Simulation summary

1. NiAs-type IrSn (100) surface, 10.0 Å thick film: hybrid DFT (HSE06) calculated band gap 0.00 eV
2. tetragonal Zr₂ZnIn (100) surface (I4/mmm), 6.5 Å thick film: hybrid DFT (HSE06) calculated band gap 0.00 eV